First-principles data

DFT-r2SCAN run on orthorhombic Fe3N2S [Imm2, #44] finished: largest atomic moment = 3.11 μB, magnetisation = 0.00 T, size of the spin polarisation at Fermi level = 0.00 %, lead of parallel spins over the best other order = -368 meV per magnetic atom